Relaxed structures from a DFT study of these cases:
- HfCl4 adsorbed on a full inhibitor layer of bis(dimethylamino)dimethylsilane (bound by SiMe2(NMe2)2 → SiC4H12N* + C2H6N*; 1.3 per nm²) on bare cubic TaN(100), distorted
- the reaction HfCl4 → HfCl3* + Cl* at a full inhibitor layer of bis(dimethylamino)dimethylsilane (bound by SiMe2(NMe2)2 → SiC4H12N* + C2H6N*; 1.3 per nm²) on bare cubic TaN(100), distorted
- the reaction [C2H6N]* + HfCl4 → Cl* + [C2H6N]HfCl3 at a full inhibitor layer of bis(dimethylamino)dimethylsilane (bound by SiMe2(NMe2)2 → SiC4H12N* + C2H6N*; 1.3 per nm²) on bare cubic TaN(100), distorted
- HfCl4 adsorbed on a full inhibitor layer of bis(dimethylamino)dimethylsilane (bound by SiMe2(NMe2)2 → SiC4H12N* + C2H6N*; 1.3 per nm²), less one molecule per cell, on bare cubic TaN(100), distorted
- the reaction HfCl4 → HfCl3* + Cl* at a full inhibitor layer of bis(dimethylamino)dimethylsilane (bound by SiMe2(NMe2)2 → SiC4H12N* + C2H6N*; 1.3 per nm²), less one molecule per cell, on bare cubic TaN(100), distorted

They can include metastable forms and reference structures, such as a clean host or a free molecule. Learned potentials proposed many of the starting structures, and made any amorphous part.

A slab (C12Cl4H36HfN52Si2Ta48), relaxed in r2SCAN+rVV10 with the first 32 atoms held:
155
Lattice="12.4087 0 0 0 12.4087 0 0 0 25" pbc="T T F"
N 0 0 6
N 3.102 0 6
N 6.204 0 6
N 9.306 0 6
Ta 1.551 1.551 6
Ta 4.653 1.551 6
Ta 7.755 1.551 6
Ta 10.858 1.551 6
N 0 3.102 6
N 3.102 3.102 6
N 6.204 3.102 6
N 9.306 3.102 6
Ta 1.551 4.653 6
Ta 4.653 4.653 6
Ta 7.755 4.653 6
Ta 10.858 4.653 6
N 0 6.204 6
N 3.102 6.204 6
N 6.204 6.204 6
N 9.306 6.204 6
Ta 1.551 7.755 6
Ta 4.653 7.755 6
Ta 7.755 7.755 6
Ta 10.858 7.755 6
N 0 9.306 6
N 3.102 9.306 6
N 6.204 9.306 6
N 9.306 9.306 6
Ta 1.551 10.858 6
Ta 4.653 10.858 6
Ta 7.755 10.858 6
Ta 10.858 10.858 6
N 4.604 1.428 8.107
N 7.709 1.714 8.119
N 1.551 1.771 8.097
Ta 9.44 3.033 8.102
N 1.501 4.448 8.074
N 7.78 4.52 8.138
N 4.642 4.837 8.098
N 10.833 4.799 8.1
Ta 9.179 6.265 8.105
N 4.605 7.6 8.108
N 1.641 7.91 8.118
N 7.738 7.953 8.13
Ta 3.316 9.344 8.134
Ta 9.472 9.278 8.107
N 1.602 10.688 8.072
N 10.867 11.002 8.121
N 4.598 11.076 8.118
Ta 0.172 0.004 8.217
Ta 2.899 0.043 8.155
Ta 9.2 0.082 8.171
N 10.899 1.376 8.161
Ta 6.043 3.127 8.219
Ta 3.268 3.153 8.153
Ta 2.929 6.148 8.154
Ta 0.144 6.223 8.237
Ta 6.279 6.208 8.232
N 10.883 7.597 8.166
Ta 12.35 9.282 8.247
Ta 6.073 9.361 8.19
N 7.807 10.747 8.159
Ta 6.288 0.004 8.257
Ta 12.237 3.062 8.316
Ta 1.476 1.532 10.195
Ta 4.797 1.476 10.232
Ta 10.93 4.53 10.196
Ta 1.531 4.707 10.167
Ta 7.628 4.767 10.216
Ta 4.774 7.668 10.2
Ta 7.651 7.671 10.224
Ta 1.396 7.87 10.235
Ta 10.976 10.71 10.219
Ta 4.795 10.995 10.236
Ta 7.689 1.477 10.29
N 3.168 3.103 10.318
N 9.254 3.134 10.278
Ta 4.755 4.761 10.316
N 9.309 6.194 10.304
N 3.166 9.291 10.291
N 9.276 9.296 10.298
Ta 1.489 10.786 10.287
Ta 7.63 10.947 10.328
N 3.051 6.288 10.388
Ta 10.97 7.794 10.443
N 3.087 12.405 10.375
N 9.349 12.376 10.366
Ta 10.985 1.634 10.532
N 6.218 3.129 10.494
N 12.392 6.172 10.508
N 6.196 9.298 10.496
N 12.371 12.384 10.477
N 0.159 3.164 10.645
N 6.054 0.033 11.324
N 6.298 6.28 11.269
N 12.373 9.389 11.264
N 10.743 7.408 12.536
N 11.029 1.668 12.562
H 10.261 5.315 12.566
H 2.173 7.727 12.595
N 1.725 10.832 12.63
N 4.558 4.771 12.693
H 8.612 7.625 12.673
H 3.36 9.496 12.675
H 3.782 11.211 12.728
H 0.486 0.129 12.815
H 2.231 0.453 12.833
Cl 7.994 2.061 12.826
H 2.961 6.141 12.802
H 10.165 12.163 12.759
H 4.042 2.755 12.901
H 12.017 3.492 12.904
H 2.487 4.438 12.87
H 11.958 5.73 12.882
Si 5.894 5.984 12.931
H 9.584 9.076 12.934
Si 0.473 9.523 12.923
Cl 7.695 10.489 12.91
H 5.785 3.084 12.985
C 10.935 6.077 13.042
C 9.578 8.008 13.109
C 3.073 10.455 13.083
C 3.235 5.176 13.194
C 1.445 12.177 13.171
Hf 6.604 0.198 13.347
C 4.804 3.445 13.272
H 4.397 7.956 13.291
C 10.577 0.556 13.377
H 7.957 4.641 13.424
C 1.451 8.006 13.376
C 11.509 2.703 13.454
H 0.783 7.163 13.539
C 5.236 7.489 13.808
H 6.028 8.24 13.887
H 11.398 0.155 13.98
H 10.683 3.144 14.033
C 7.255 5.264 13.981
H 9.808 0.855 14.095
H 10.715 6.015 14.118
H 10.864 10.452 14.141
H 12.221 2.291 14.188
H 9.5 7.834 14.193
H 3.145 10.444 14.176
H 3.221 5.202 14.29
H 2.05 8.158 14.278
H 1.467 12.179 14.267
H 4.732 3.467 14.364
H 7.826 6.086 14.418
C 11.798 9.945 14.375
Cl 4.557 0.586 14.457
H 6.862 4.658 14.802
H 4.904 7.241 14.821
H 11.546 9.008 14.874
H 12.344 10.569 15.088
Cl 7.669 12.373 15.531

A slab (C12Cl4H36HfN52Si2Ta48), relaxed in r2SCAN+rVV10 with the first 32 atoms held:
155
Lattice="12.4087 0 0 0 12.4087 0 0 0 25" pbc="T T F"
N 0 0 6
N 3.102 0 6
N 6.204 0 6
N 9.306 0 6
Ta 1.551 1.551 6
Ta 4.653 1.551 6
Ta 7.755 1.551 6
Ta 10.858 1.551 6
N 0 3.102 6
N 3.102 3.102 6
N 6.204 3.102 6
N 9.306 3.102 6
Ta 1.551 4.653 6
Ta 4.653 4.653 6
Ta 7.755 4.653 6
Ta 10.858 4.653 6
N 0 6.204 6
N 3.102 6.204 6
N 6.204 6.204 6
N 9.306 6.204 6
Ta 1.551 7.755 6
Ta 4.653 7.755 6
Ta 7.755 7.755 6
Ta 10.858 7.755 6
N 0 9.306 6
N 3.102 9.306 6
N 6.204 9.306 6
N 9.306 9.306 6
Ta 1.551 10.858 6
Ta 4.653 10.858 6
Ta 7.755 10.858 6
Ta 10.858 10.858 6
Ta 2.891 0.036 8.137
N 4.587 1.432 8.102
N 10.89 1.377 8.147
N 7.713 1.718 8.147
N 1.549 1.769 8.1
Ta 9.435 3.037 8.116
Ta 3.256 3.173 8.148
N 1.472 4.444 8.065
N 7.762 4.518 8.144
N 4.675 4.836 8.072
N 10.835 4.795 8.091
Ta 2.944 6.136 8.15
Ta 9.167 6.257 8.104
N 4.602 7.6 8.112
N 1.643 7.898 8.125
Ta 3.305 9.336 8.128
Ta 9.477 9.266 8.107
N 1.598 10.684 8.075
N 10.861 10.996 8.117
N 4.607 11.069 8.092
Ta 9.191 0.083 8.151
Ta 6.045 3.112 8.246
Ta 0.139 6.222 8.232
Ta 6.281 6.223 8.239
N 10.877 7.59 8.178
N 7.747 7.955 8.154
Ta 6.088 9.35 8.215
N 7.802 10.745 8.161
Ta 0.158 12.407 8.223
Ta 6.287 0.011 8.272
Ta 12.224 3.058 8.333
Ta 12.354 9.283 8.251
Ta 1.465 1.524 10.192
Ta 4.77 1.468 10.224
Ta 10.929 4.553 10.202
Ta 1.553 4.716 10.157
Ta 7.624 4.765 10.223
Ta 4.782 7.69 10.222
Ta 1.406 7.882 10.237
Ta 10.986 10.714 10.219
Ta 4.761 10.917 10.212
N 9.369 0.005 10.311
Ta 7.669 1.473 10.334
N 3.156 3.089 10.314
N 9.237 3.126 10.301
Ta 4.736 4.732 10.299
N 9.311 6.195 10.298
Ta 7.645 7.678 10.251
N 3.164 9.295 10.318
N 9.294 9.287 10.29
Ta 1.494 10.806 10.29
Ta 7.655 10.95 10.336
N 3.065 6.299 10.376
N 3.078 12.4 10.353
N 6.218 3.119 10.517
N 0.003 6.183 10.493
Ta 10.972 7.805 10.452
N 12.351 12.396 10.487
Ta 10.991 1.666 10.572
N 0.174 3.183 10.621
N 6.231 9.306 10.578
N 6.251 6.294 11.272
N 12.396 9.394 11.277
N 5.907 12.348 11.331
H 10.446 5.211 12.45
N 10.737 7.346 12.538
N 11.128 1.806 12.604
N 4.527 4.689 12.615
N 1.707 10.922 12.639
H 8.592 7.419 12.655
H 2.275 7.856 12.685
H 0.434 0.204 12.772
H 2.174 0.553 12.818
H 12.206 3.599 12.842
H 2.433 4.503 12.76
H 3.03 6.174 12.774
H 3.435 9.678 12.791
Cl 8.355 10.841 12.794
H 3.72 11.424 12.836
Cl 7.867 1.745 12.921
H 3.896 2.704 12.897
H 5.661 2.937 12.926
Si 5.925 5.814 12.908
H 12.085 5.768 12.855
Si 0.498 9.581 12.93
H 10.275 12.327 12.914
H 8.006 4.364 12.973
C 11.033 6.022 12.986
C 3.231 5.172 13.121
C 9.524 7.825 13.135
H 9.459 8.9 13.06
C 4.709 3.363 13.217
C 3.048 10.621 13.163
C 1.388 12.268 13.15
Hf 6.392 12.207 13.269
C 11.72 2.831 13.437
C 1.508 8.1 13.432
C 10.676 0.75 13.486
H 0.861 7.234 13.565
C 7.38 4.929 13.671
H 4.575 7.746 13.77
H 10.767 5.876 14.043
H 10.868 10.559 14.038
H 11.493 0.389 14.12
H 0.068 2.398 14.112
H 10.961 3.303 14.08
H 8.019 5.687 14.13
C 5.374 7.091 14.119
H 9.895 1.094 14.174
H 3.205 5.145 14.216
H 9.447 7.553 14.199
H 1.393 12.287 14.246
H 4.671 3.432 14.306
C 11.755 10 14.326
H 3.067 10.624 14.257
H 6.215 7.734 14.376
H 2.052 8.273 14.365
H 7.076 4.229 14.453
Cl 5.807 10.237 14.528
H 11.425 9.063 14.777
Cl 5.032 0.941 14.874
H 5.036 6.604 15.04
H 12.282 10.578 15.091

A slab (C12H36N52Si2Ta48), relaxed in r2SCAN+rVV10 with the first 32 atoms held:
150
Lattice="12.4087 0 0 0 12.4087 0 0 0 22.5" pbc="T T F"
N 0 0 6
N 3.102 0 6
N 6.204 0 6
N 9.306 0 6
Ta 1.551 1.551 6
Ta 4.653 1.551 6
Ta 7.755 1.551 6
Ta 10.858 1.551 6
N 0 3.102 6
N 3.102 3.102 6
N 6.204 3.102 6
N 9.306 3.102 6
Ta 1.551 4.653 6
Ta 4.653 4.653 6
Ta 7.755 4.653 6
Ta 10.858 4.653 6
N 0 6.204 6
N 3.102 6.204 6
N 6.204 6.204 6
N 9.306 6.204 6
Ta 1.551 7.755 6
Ta 4.653 7.755 6
Ta 7.755 7.755 6
Ta 10.858 7.755 6
N 0 9.306 6
N 3.102 9.306 6
N 6.204 9.306 6
N 9.306 9.306 6
Ta 1.551 10.858 6
Ta 4.653 10.858 6
Ta 7.755 10.858 6
Ta 10.858 10.858 6
Ta 2.893 0.052 8.146
Ta 9.195 0.063 8.13
N 4.626 1.395 8.1
N 7.72 1.73 8.117
N 1.52 1.762 8.099
Ta 9.437 3.06 8.111
N 1.536 4.442 8.088
N 7.759 4.515 8.147
N 4.591 4.82 8.092
N 10.826 4.81 8.111
Ta 2.894 6.167 8.147
Ta 9.162 6.25 8.107
N 4.587 7.597 8.123
N 1.621 7.923 8.137
N 7.726 7.937 8.143
Ta 9.464 9.279 8.113
N 1.604 10.692 8.073
N 7.801 10.717 8.143
N 10.855 11.003 8.132
N 4.59 11.081 8.094
N 10.884 1.39 8.151
Ta 3.271 3.094 8.163
Ta 6.032 3.128 8.224
Ta 0.131 6.219 8.225
Ta 6.25 6.196 8.233
N 10.872 7.596 8.165
Ta 6.066 9.334 8.195
Ta 3.304 9.35 8.164
Ta 0.161 12.404 8.219
Ta 6.287 12.403 8.225
Ta 12.237 3.077 8.322
Ta 12.344 9.291 8.256
Ta 7.639 1.431 10.208
Ta 1.45 1.549 10.195
Ta 4.791 1.469 10.212
Ta 10.924 4.555 10.213
Ta 1.475 4.701 10.182
Ta 7.627 4.741 10.219
Ta 4.763 7.665 10.222
Ta 7.624 7.651 10.243
Ta 1.398 7.884 10.25
Ta 10.977 10.732 10.224
Ta 4.776 10.911 10.213
Ta 7.626 10.95 10.239
N 3.132 3.107 10.333
N 9.234 3.13 10.316
Ta 4.745 4.709 10.309
N 9.298 6.2 10.307
N 9.272 9.302 10.303
Ta 1.487 10.814 10.291
N 3.092 0 10.351
N 3.041 6.254 10.368
N 3.155 9.283 10.362
N 9.307 12.378 10.351
N 12.35 0.003 10.48
Ta 10.924 1.672 10.514
N 6.247 3.085 10.55
N 12.371 6.207 10.538
Ta 10.945 7.855 10.453
N 6.234 9.305 10.582
N 0.114 3.16 10.696
N 6.184 12.397 10.925
N 6.267 6.232 11.279
N 0.041 9.383 11.282
H 8.97 0.64 12.64
N 10.761 1.756 12.56
H 8.408 7.547 12.576
N 10.553 7.65 12.56
H 2.108 0.656 12.744
N 4.583 4.628 12.712
H 10.254 5.533 12.732
N 1.653 11.008 12.672
H 3 6.032 12.819
H 9.107 9.161 12.783
H 3.26 9.636 12.834
H 3.729 11.348 12.81
H 0.367 0.28 12.876
H 4.083 2.593 12.894
H 2.503 4.335 12.884
Si 5.916 5.845 12.928
H 5.824 2.922 12.967
H 11.91 6.105 13.003
C 9.278 8.111 13.025
Si 0.321 9.774 12.954
H 0.1 2.823 13.051
C 9.521 1.388 13.215
C 3.264 5.055 13.215
C 10.863 6.37 13.154
C 2.983 10.63 13.179
H 10.855 11.412 13.22
C 1.366 12.367 13.164
C 4.846 3.286 13.27
H 7.799 4.235 13.29
H 8.865 2.265 13.364
H 4.439 7.797 13.43
C 11.548 2.546 13.485
H 1.733 7.781 13.477
H 11.029 3.478 13.774
C 11.36 10.669 13.847
C 7.311 5.03 13.862
C 5.297 7.31 13.903
H 6.096 8.055 13.963
C 1.04 8.426 14.026
H 8.076 5.768 14.107
H 9.161 7.973 14.113
H 9.708 0.961 14.212
H 10.658 6.369 14.237
H 10.617 9.957 14.202
H 1.461 0.01 14.257
H 3.249 5.082 14.311
H 3.014 10.66 14.275
H 11.729 1.989 14.419
H 4.781 3.298 14.365
H 0.237 7.798 14.409
H 11.757 11.209 14.713
H 6.957 4.59 14.799
H 5.009 7.036 14.922
H 1.587 8.845 14.875

A slab (C12Cl4H36HfN52Si2Ta48), relaxed in r2SCAN+rVV10 with the first 32 atoms held:
155
Lattice="12.4087 0 0 0 12.4087 0 0 0 25" pbc="T T F"
N 0 0 6
N 3.102 0 6
N 6.204 0 6
N 9.306 0 6
Ta 1.551 1.551 6
Ta 4.653 1.551 6
Ta 7.755 1.551 6
Ta 10.858 1.551 6
N 0 3.102 6
N 3.102 3.102 6
N 6.204 3.102 6
N 9.306 3.102 6
Ta 1.551 4.653 6
Ta 4.653 4.653 6
Ta 7.755 4.653 6
Ta 10.858 4.653 6
N 0 6.204 6
N 3.102 6.204 6
N 6.204 6.204 6
N 9.306 6.204 6
Ta 1.551 7.755 6
Ta 4.653 7.755 6
Ta 7.755 7.755 6
Ta 10.858 7.755 6
N 0 9.306 6
N 3.102 9.306 6
N 6.204 9.306 6
N 9.306 9.306 6
Ta 1.551 10.858 6
Ta 4.653 10.858 6
Ta 7.755 10.858 6
Ta 10.858 10.858 6
Ta 2.884 0.041 8.142
Ta 9.185 0.041 8.146
N 4.573 1.435 8.096
N 10.863 1.371 8.125
N 7.749 1.684 8.084
N 1.522 1.774 8.077
Ta 9.434 3.051 8.126
N 1.458 4.446 8.067
N 7.767 4.504 8.139
N 4.679 4.801 8.087
N 10.841 4.818 8.087
Ta 2.954 6.125 8.148
Ta 9.168 6.246 8.102
N 4.609 7.585 8.113
N 1.645 7.901 8.116
N 7.744 7.953 8.144
Ta 3.313 9.331 8.13
Ta 9.477 9.293 8.127
N 1.601 10.686 8.11
N 10.877 10.986 8.133
N 4.6 11.079 8.097
Ta 6.071 3.076 8.244
Ta 3.237 3.165 8.154
Ta 0.149 6.232 8.225
Ta 6.29 6.203 8.234
N 10.873 7.608 8.151
Ta 6.068 9.35 8.196
N 7.775 10.739 8.162
Ta 0.151 12.395 8.198
Ta 6.291 0.031 8.278
Ta 12.194 3.063 8.307
Ta 12.341 9.305 8.277
Ta 1.515 1.513 10.159
Ta 4.784 1.46 10.229
Ta 10.937 4.553 10.197
Ta 1.575 4.71 10.15
Ta 7.658 4.749 10.216
Ta 4.784 7.633 10.21
Ta 7.65 7.665 10.236
Ta 1.412 7.859 10.242
Ta 4.741 10.954 10.221
N 9.322 0.01 10.304
N 3.169 3.1 10.341
N 9.25 3.086 10.344
Ta 4.779 4.715 10.314
N 9.312 6.198 10.295
N 3.154 9.283 10.28
N 9.257 9.293 10.304
Ta 1.443 10.736 10.333
Ta 7.591 10.951 10.343
N 12.397 0.013 10.428
N 3.085 6.266 10.396
Ta 10.954 7.808 10.429
Ta 10.943 10.759 10.369
N 3.065 12.383 10.359
Ta 7.636 1.419 10.497
N 6.252 3.093 10.514
N 0.2 3.18 10.541
N 12.406 6.178 10.474
N 6.187 9.28 10.507
Ta 10.997 1.735 10.559
N 5.967 12.378 11.231
N 6.297 6.265 11.252
N 0.002 9.277 11.269
H 2.199 7.447 12.318
N 11.246 2.015 12.541
H 10.323 5.238 12.488
N 10.721 7.361 12.52
H 8.578 7.488 12.604
N 1.726 10.682 12.647
N 4.681 4.651 12.682
H 3.382 9.354 12.659
H 3.794 11.079 12.705
Cl 10.64 11.126 12.748
H 0.884 2.527 12.757
H 2.578 4.528 12.847
H 12.002 5.717 12.813
H 2.131 0.326 12.887
H 9.25 1.479 12.862
H 4.048 2.669 12.89
H 5.818 2.877 12.864
H 7.872 4.016 12.927
Si 6.072 5.788 12.908
C 10.97 6.021 12.982
H 3.251 6.162 12.971
H 9.481 8.963 13.003
Si 0.515 9.33 12.958
H 0.4 12.296 13
C 1.556 7.779 13.149
C 9.513 7.884 13.096
C 3.094 10.317 13.063
Cl 7.5 10.467 13.068
Hf 6.747 0.314 13.167
C 4.876 3.299 13.222
C 3.41 5.131 13.241
C 12.355 2.527 13.317
C 1.412 11.996 13.255
C 10.117 1.851 13.418
H 0.912 6.941 13.409
C 7.506 4.818 13.584
H 12.175 3.559 13.658
H 4.83 7.82 13.663
H 8.342 5.484 13.798
H 9.817 2.809 13.869
H 2.257 7.923 13.976
H 10.754 5.914 14.055
C 5.622 7.179 14.057
Cl 4.588 0.458 14.211
H 10.324 1.147 14.233
H 0.09 1.918 14.22
H 9.408 7.62 14.159
H 6.497 7.816 14.21
H 3.185 10.313 14.155
H 4.881 3.295 14.316
H 3.402 5.035 14.333
H 1.524 11.956 14.344
H 7.232 4.315 14.517
C 12.233 9.499 14.691
H 11.279 8.982 14.782
H 5.303 6.807 15.036
H 12.076 10.532 14.991
Cl 7.615 1.458 15.103
H 0.53 9.029 15.383

A slab (C12Cl4H36HfN52Si2Ta48), relaxed in r2SCAN+rVV10 with the first 32 atoms held:
155
Lattice="12.4087 0 0 0 12.4087 0 0 0 25" pbc="T T F"
N 0 0 6
N 3.102 0 6
N 6.204 0 6
N 9.306 0 6
Ta 1.551 1.551 6
Ta 4.653 1.551 6
Ta 7.755 1.551 6
Ta 10.858 1.551 6
N 0 3.102 6
N 3.102 3.102 6
N 6.204 3.102 6
N 9.306 3.102 6
Ta 1.551 4.653 6
Ta 4.653 4.653 6
Ta 7.755 4.653 6
Ta 10.858 4.653 6
N 0 6.204 6
N 3.102 6.204 6
N 6.204 6.204 6
N 9.306 6.204 6
Ta 1.551 7.755 6
Ta 4.653 7.755 6
Ta 7.755 7.755 6
Ta 10.858 7.755 6
N 0 9.306 6
N 3.102 9.306 6
N 6.204 9.306 6
N 9.306 9.306 6
Ta 1.551 10.858 6
Ta 4.653 10.858 6
Ta 7.755 10.858 6
Ta 10.858 10.858 6
Ta 2.884 0.038 8.142
Ta 9.182 0.03 8.146
N 4.565 1.436 8.095
N 10.855 1.369 8.124
N 7.755 1.68 8.086
N 1.524 1.774 8.077
Ta 9.435 3.057 8.127
N 1.449 4.447 8.066
N 7.76 4.498 8.139
N 4.683 4.798 8.085
N 10.844 4.82 8.086
Ta 9.162 6.236 8.103
N 4.604 7.579 8.113
N 10.864 7.609 8.15
N 1.646 7.898 8.114
N 7.748 7.95 8.143
Ta 3.311 9.326 8.132
Ta 9.476 9.299 8.128
N 1.6 10.685 8.11
N 10.879 10.988 8.134
N 4.6 11.075 8.095
Ta 6.07 3.071 8.243
Ta 3.233 3.168 8.154
Ta 2.955 6.119 8.151
Ta 0.144 6.235 8.225
Ta 6.289 6.2 8.233
Ta 6.065 9.343 8.197
N 7.767 10.735 8.163
Ta 0.149 12.396 8.202
Ta 6.289 0.03 8.278
Ta 12.191 3.061 8.305
Ta 12.338 9.307 8.276
Ta 1.506 1.509 10.161
Ta 4.78 1.456 10.228
Ta 10.933 4.551 10.197
Ta 1.573 4.71 10.15
Ta 7.657 4.747 10.217
Ta 4.781 7.631 10.209
Ta 7.649 7.664 10.235
Ta 1.409 7.857 10.24
Ta 4.739 10.951 10.221
N 9.32 0.01 10.303
N 3.165 3.099 10.337
N 9.247 3.086 10.345
Ta 4.776 4.713 10.313
N 9.31 6.196 10.296
N 3.152 9.281 10.281
N 9.253 9.293 10.304
Ta 1.441 10.734 10.332
Ta 7.587 10.951 10.344
N 12.393 0.008 10.432
N 3.082 6.265 10.398
Ta 10.952 7.807 10.429
Ta 10.939 10.758 10.372
N 3.06 12.382 10.361
Ta 7.632 1.416 10.499
N 6.249 3.09 10.512
N 0.194 3.179 10.535
N 12.402 6.176 10.473
N 6.185 9.278 10.506
Ta 10.991 1.728 10.555
N 5.96 12.377 11.234
N 6.297 6.263 11.25
N 0.001 9.276 11.269
H 2.207 7.455 12.319
N 11.241 2.015 12.537
H 10.322 5.236 12.486
N 10.72 7.359 12.52
H 8.577 7.485 12.606
N 1.726 10.68 12.647
H 0.883 2.511 12.748
N 4.68 4.647 12.68
H 3.383 9.355 12.66
H 3.793 11.08 12.703
Cl 10.628 11.127 12.749
H 2.577 4.519 12.846
H 12 5.714 12.812
H 2.121 0.326 12.881
H 9.241 1.498 12.863
H 4.049 2.664 12.884
H 5.819 2.874 12.861
H 7.874 4.014 12.918
Si 6.071 5.784 12.906
C 10.968 6.019 12.981
H 3.245 6.154 12.969
H 9.479 8.961 13.004
Si 0.515 9.328 12.958
H 0.394 12.287 13.005
C 1.558 7.779 13.149
C 9.512 7.882 13.097
C 3.094 10.318 13.063
Cl 7.489 10.459 13.073
Hf 6.744 0.309 13.169
C 4.876 3.293 13.218
C 3.408 5.124 13.239
C 12.355 2.52 13.309
C 1.409 11.993 13.255
C 10.114 1.858 13.418
H 0.915 6.937 13.401
H 12.185 3.555 13.647
C 7.506 4.812 13.579
H 4.837 7.822 13.658
H 8.34 5.479 13.796
H 9.826 2.817 13.875
H 2.253 7.92 13.981
H 10.751 5.911 14.053
C 5.623 7.175 14.056
Cl 4.586 0.457 14.214
H 10.317 1.148 14.227
H 0.086 1.913 14.214
H 9.408 7.618 14.16
H 6.502 7.806 14.213
H 3.187 10.315 14.155
H 4.879 3.289 14.312
H 3.4 5.028 14.331
H 1.527 11.955 14.343
H 7.232 4.304 14.509
C 12.228 9.497 14.688
H 11.268 8.992 14.775
H 5.299 6.804 15.032
H 12.082 10.532 14.99
Cl 7.612 1.454 15.105
H 0.518 9.019 15.383

A slab (C12Cl4H36HfN52Si2Ta48), relaxed in r2SCAN+rVV10 with the first 32 atoms held:
155
Lattice="12.4087 0 0 0 12.4087 0 0 0 25" pbc="T T F"
N 0 0 6
N 3.102 0 6
N 6.204 0 6
N 9.306 0 6
Ta 1.551 1.551 6
Ta 4.653 1.551 6
Ta 7.755 1.551 6
Ta 10.858 1.551 6
N 0 3.102 6
N 3.102 3.102 6
N 6.204 3.102 6
N 9.306 3.102 6
Ta 1.551 4.653 6
Ta 4.653 4.653 6
Ta 7.755 4.653 6
Ta 10.858 4.653 6
N 0 6.204 6
N 3.102 6.204 6
N 6.204 6.204 6
N 9.306 6.204 6
Ta 1.551 7.755 6
Ta 4.653 7.755 6
Ta 7.755 7.755 6
Ta 10.858 7.755 6
N 0 9.306 6
N 3.102 9.306 6
N 6.204 9.306 6
N 9.306 9.306 6
Ta 1.551 10.858 6
Ta 4.653 10.858 6
Ta 7.755 10.858 6
Ta 10.858 10.858 6
N 4.747 1.365 8.089
N 10.932 1.362 8.105
N 1.448 1.742 8.079
N 7.672 1.734 8.071
Ta 3.235 3.006 8.143
Ta 9.417 3.018 8.149
N 1.555 4.425 8.087
N 4.549 4.778 8.093
N 10.789 4.808 8.118
Ta 2.892 6.163 8.144
Ta 9.133 6.229 8.101
N 4.59 7.594 8.113
N 1.619 7.923 8.118
Ta 9.503 9.295 8.112
Ta 3.309 9.359 8.132
N 1.642 10.728 8.106
N 7.834 10.707 8.13
N 10.856 11.025 8.124
N 4.641 11.093 8.094
Ta 2.958 0.095 8.15
Ta 9.189 0.085 8.169
N 7.768 4.494 8.153
Ta 0.111 6.209 8.238
Ta 6.246 6.185 8.217
N 10.865 7.59 8.155
N 7.752 7.937 8.155
Ta 6.101 9.329 8.206
Ta 12.354 9.303 8.243
Ta 6.375 -0.001 8.278
Ta 6.035 3.13 8.262
Ta 12.22 3.092 8.275
Ta 0.168 12.384 8.262
Ta 1.515 1.528 10.181
Ta 4.728 1.593 10.193
Ta 10.911 4.564 10.203
Ta 1.472 4.711 10.169
Ta 7.621 4.747 10.231
Ta 4.773 7.666 10.211
Ta 1.392 7.869 10.238
Ta 10.988 10.727 10.225
Ta 4.747 10.782 10.185
Ta 7.669 10.888 10.217
Ta 7.742 1.475 10.267
Ta 10.893 1.622 10.332
Ta 4.726 4.685 10.3
N 9.292 6.21 10.306
Ta 7.618 7.66 10.255
N 3.155 9.242 10.332
N 9.286 9.284 10.308
Ta 1.501 10.795 10.315
N 3.108 3.122 10.371
N 9.251 3.174 10.375
N 3.047 6.25 10.364
N 9.357 12.317 10.367
N 3.117 12.382 10.36
N 12.402 0.007 10.536
N 6.257 3.1 10.537
Ta 10.937 7.829 10.46
N 0.084 3.124 10.583
N 12.361 6.191 10.551
N 6.242 9.29 10.648
N 6.129 12.387 10.608
N 6.223 6.24 11.279
N 0.013 9.425 11.301
H 2.239 7.568 12.506
H 11.532 11.831 12.482
N 10.589 7.617 12.554
H 3.552 9.355 12.624
H 0.573 1.886 12.678
N 4.548 4.57 12.68
H 8.454 7.789 12.674
N 1.908 10.696 12.737
N 10.869 1.457 12.764
H 4.165 2.504 12.834
H 9.942 5.595 12.836
H 2.872 5.849 12.778
H 9.349 9.301 12.834
H 3.983 11.063 12.82
H 9.809 12.048 12.774
Cl 7.806 1.504 12.862
H 2.502 4.12 12.88
Si 5.826 5.844 12.92
H 11.69 5.852 12.9
Si 0.589 9.429 12.943
H 2.404 0.311 13.01
H 5.882 2.944 12.974
C 10.805 0.01 13.05
C 9.405 8.239 13.082
C 3.269 10.277 13.116
C 4.876 3.243 13.236
H 11.948 3.203 13.189
C 3.206 4.906 13.186
C 10.73 6.307 13.157
C 12.093 2.126 13.275
H 7.768 4.332 13.288
C 1.496 7.837 13.271
H 0.707 12.339 13.291
H 0.794 7.012 13.373
C 1.711 11.978 13.426
H 4.223 7.675 13.511
C 7.227 5.095 13.853
C 5.151 7.267 13.907
H 5.89 8.074 13.915
H 7.948 5.868 14.127
H 11.03 12.156 14.104
H 2.065 7.916 14.203
H 9.331 8.124 14.174
H 10.932 10.049 14.235
H 3.361 10.16 14.203
H 12.329 1.878 14.315
H 4.77 3.237 14.327
H 3.196 4.958 14.282
H 10.663 6.361 14.254
C 11.967 9.793 14.455
H 1.908 11.89 14.501
Hf 9.656 1.5 14.612
H 6.89 4.623 14.779
H 4.968 6.969 14.944
H 11.932 8.872 15.043
H 12.383 10.577 15.092
Cl 9.625 3.706 15.333
Cl 8.09 0.059 15.663
Cl 11.257 0.857 16.302
